orthorhombic Ba2Sc2O5 (010) (space group Pbam); r2SCAN (remark: with the NH3 split); NH3 adsorption energy at a metal or metalloid cation site -0.73 eV
orthorhombic YMoO3 (121) (space group Pnma); r2SCAN+U; NH3 adsorption energy at a metal or metalloid cation site -1.65 eV
CaV2O4 (space group Fddd), (001) surface; r2SCAN+U; NH3 adsorption energy at a metal or metalloid cation site -0.87 eV
murdochite-type Ni6MnO8 (100); r2SCAN+U; NH3 adsorption energy at a metal or metalloid cation site -0.97 eV
monoclinic Zr2TiGeO8 (001) (space group P2); r2SCAN; NH3 adsorption energy at a metal or metalloid cation site -1.59 eV